Ir (Fm-3m, cubic), ruthenium impurity atom on the (111) facet, substitutional Ru in the topmost Ir layer midway between close-packed steps (type B, triangular microfacet), Ru–Ru spacing 8.1 Å in the step direction, unreconstructed vicinal (332) with 12.5 Å terraces | r²SCAN+rVV10 on rescaled PBEsol geometries (remark: relaxed with another moment than this method's; a lower electronic state may be missing) | local magnetic moment on Ru 0.0 Bohr magnetons